{"compound": "CoPtZn2", "space_group": "#225", "method": "r2SCAN", "remark": "doubtful", "mean density of states in a window of roughly ±0.4 eV centred on EF [states/eV per atom]": 0.517}
{"compound": "PtCo2CuAl4", "space_group": "#139", "method": "r2SCAN", "mean density of states in a window of roughly ±0.4 eV centred on EF [states/eV per atom]": 0.282, "spin polarization near EF [%]": -11.64, "largest atomic spin magnetic moment [μ_B]": 1.200}
{"compound": "Nb3Te2", "space_group": "#139", "system": "neutral Nb-on-Te antisite defect (Nb_Te), 25-atom cell", "method": "LDA", "mean density of states in a window of roughly ±0.4 eV centred on EF [states/eV per atom]": 0.688}
{"compound": "La2Pd6BSn", "space_group": "C2/m", "system": "neutral La-on-Pd antisite, 30-atom cell", "method": "r2SCAN", "mean density of states in a window of roughly ±0.4 eV centred on EF [states/eV per atom]": 0.412}
{"compound": "alpha-Nb2C", "space_group": "#62", "method": "OFR2", "mean density of states in a window of roughly ±0.4 eV centred on EF [states/eV per atom]": 0.441}
{"compound": "IrIn6Se2S", "space_group": "P1", "system": "Sn substituting for In (site 6 of 6), 16.7% Sn", "method": "PBEsol", "mean density of states in a window of roughly ±0.4 eV centred on EF [states/eV per atom]": 0.192}
{"compound": "In2AlTe4", "space_group": "#121", "system": "Bi at the In position (Bi_In), 1 in 8", "method": "LDA", "mean density of states in a window of roughly ±0.4 eV centred on EF [states/eV per atom]": 0.262}
{"compound": "MnFe3Co3Pt", "space_group": "#99", "system": "neutral Fe-on-Pt antisite defect (Fe_Pt), 32-atom cell", "method": "r2SCAN", "remark": "not the ground state", "mean density of states in a window of roughly ±0.4 eV centred on EF [states/eV per atom]": 0.804, "spin polarization near EF [%]": -60.55, "cell spin magnetic moment [μ_B]": 71.88, "largest atomic spin magnetic moment [μ_B]": 3.479}
{"compound": "NbMoS2Se2", "space_group": "P-6m2", "system": "neutral S-on-Mo antisite, 24-atom cell", "method": "r2SCAN+D3(BJ)", "mean density of states in a window of roughly ±0.4 eV centred on EF [states/eV per atom]": 0.506}
{"compound": "MnPd6In", "space_group": "#123", "method": "vdW-DF", "mean density of states in a window of roughly ±0.4 eV centred on EF [states/eV per atom]": 0.796, "spin polarization near EF [%]": 0.87, "largest atomic spin magnetic moment [μ_B]": 4.021}
{"compound": "Sc4Rh7Ge6", "space_group": "#229", "system": "Si at the Ge position (Si_Ge), 1 in 12", "method": "HSE06", "mean density of states in a window of roughly ±0.4 eV centred on EF [states/eV per atom]": 0.329}
{"compound": "InSnSb", "space_group": "#186", "system": "Mg at the In position (Mg_In), 25% Mg", "method": "HSE06", "mean density of states in a window of roughly ±0.4 eV centred on EF [states/eV per atom]": 0.304}
{"compound": "YRh3Sn2", "space_group": "#183", "system": "neutral Rh-on-Sn antisite defect (Rh_Sn), 36-atom cell", "method": "vdW-DF3-opt2", "mean density of states in a window of roughly ±0.4 eV centred on EF [states/eV per atom]": 0.533}
{"compound": "Sr2MgAu3Al4", "space_group": "#115", "system": "neutral Au-on-Al antisite defect (Au_Al) (site 2 of 3), 30-atom cell", "method": "mBEEF", "mean density of states in a window of roughly ±0.4 eV centred on EF [states/eV per atom]": 0.476}
{"compound": "ScTi5Co6", "space_group": "#12", "system": "Zr at the Ti position (Zr_Ti) (site 2 of 3), 1 in 10", "method": "r2SCAN", "mean density of states in a window of roughly ±0.4 eV centred on EF [states/eV per atom]": 0.534, "spin polarization near EF [%]": 59.13, "largest atomic spin magnetic moment [μ_B]": 1.391}
{"compound": "HfNbN2", "space_group": "#187", "method": "SOGGA", "mean density of states in a window of roughly ±0.4 eV centred on EF [states/eV per atom]": 0.297}
{"compound": "TiPt4Se5Te5", "space_group": "#156", "system": "Br at the Te position (Br_Te) (site 2 of 5), 1 in 15", "method": "HSE06+D3(BJ)", "mean density of states in a window of roughly ±0.4 eV centred on EF [states/eV per atom]": 0.269, "spin polarization near EF [%]": 16.31, "cell spin magnetic moment [μ_B]": 0.427, "largest atomic spin magnetic moment [μ_B]": 0.197}
{"compound": "Ti2W10AlCu3", "space_group": "#42", "method": "r2SCAN", "mean density of states in a window of roughly ±0.4 eV centred on EF [states/eV per atom]": 0.913, "energy relative to the composition-weighted average of TiW5Al2 and TiW5Cu2 in their P-4m2 forms [meV atom⁻¹]": 12.61}
{"compound": "ordered ScAs0.5Sb0.5", "space_group": "#194", "system": "Te at the Sb position (Te_Sb), 1 in 8", "method": "HSE06", "remark": "doubtful", "mean density of states in a window of roughly ±0.4 eV centred on EF [states/eV per atom]": 0.214}
{"compound": "omega-phase Ti", "system": "substitutional As atom (As_Ti) (11-fold site), 1 in 36", "method": "HSE06", "mean density of states in a window of roughly ±0.4 eV centred on EF [states/eV per atom]": 0.655}
{"compound": "gamma2-Mn5Al8", "space_group": "R3m", "system": "Ti substituting for Al (next to 8 Al and 3 Mn), 1 in 16", "method": "GAM", "mean density of states in a window of roughly ±0.4 eV centred on EF [states/eV per atom]": 0.597, "spin polarization near EF [%]": -23.56, "cell spin magnetic moment [μ_B]": 28.72, "largest atomic spin magnetic moment [μ_B]": 3.286}
{"compound": "TaIr2Cu", "space_group": "I4/mmm", "system": "Ru substituting for Ir, 1 in 16", "method": "r2SCAN", "mean density of states in a window of roughly ±0.4 eV centred on EF [states/eV per atom]": 0.567}
{"compound": "Co2As", "space_group": "#189", "system": "P at the As position (P_As) (site 1 of 2), 1 in 9", "method": "PBEsol", "mean density of states in a window of roughly ±0.4 eV centred on EF [states/eV per atom]": 1.062, "spin polarization near EF [%]": -56.30, "cell spin magnetic moment [μ_B]": 9.779, "largest atomic spin magnetic moment [μ_B]": 0.845}
{"compound": "Y8P3Se4S", "space_group": "#166", "system": "neutral interstitial Se (Se_i), 32-atom cell", "method": "r2SCAN", "mean density of states in a window of roughly ±0.4 eV centred on EF [states/eV per atom]": 0.310}
{"compound": "Zr5Ru", "space_group": "#123", "system": "neutral vacancy on the Zr sublattice (V_Zr) (site 1 of 3), 24-atom cell", "method": "r2SCAN-L", "remark": "doubtful: the average over energy may be far from the value at the Fermi level itself, and can even change the other way", "mean density of states in a window of roughly ±0.4 eV centred on EF [states/eV per atom]": 1.141}
{"compound": "Sc3Ir2Zn", "space_group": "#123", "system": "neutral Ir-on-Zn antisite defect (Ir_Zn), 24-atom cell", "method": "r2SCAN", "mean density of states in a window of roughly ±0.4 eV centred on EF [states/eV per atom]": 0.396}
{"compound": "BaLaMn2S5", "space_group": "P4/mmm", "system": "I substituting for S (site 2 of 2), 1 in 20", "method": "r2SCAN", "remark": "not the ground state; doubtful", "mean density of states in a window of roughly ±0.4 eV centred on EF [states/eV per atom]": 0.124}
{"compound": "Ti2GaN MAX phase", "method": "r2SCAN+rVV10", "mean density of states in a window of roughly ±0.4 eV centred on EF [states/eV per atom]": 0.410}
{"compound": "Ba3AgSb2O9", "space_group": "P-3m1", "method": "v2-sregTM", "remark": "doubtful: a missing or small moment may come from starting with too little spin, or none", "mean density of states in a window of roughly ±0.4 eV centred on EF [states/eV per atom]": 0.211}
{"compound": "A15 V3Pd", "space_group": "Pm-3n", "method": "HSE06", "mean density of states in a window of roughly ±0.4 eV centred on EF [states/eV per atom]": 0.901}
{"compound": "half-Heusler MnIrSn", "method": "r2SCAN+rVV10", "mean density of states in a window of roughly ±0.4 eV centred on EF [states/eV per atom]": 0.655, "spin polarization near EF [%]": -32.10, "largest atomic spin magnetic moment [μ_B]": 3.977}
{"compound": "Hf3FePt12", "space_group": "P4/mmm", "method": "r2SCAN+rVV10", "mean density of states in a window of roughly ±0.4 eV centred on EF [states/eV per atom]": 0.387, "spin polarization near EF [%]": -24.40, "largest atomic spin magnetic moment [μ_B]": 3.710}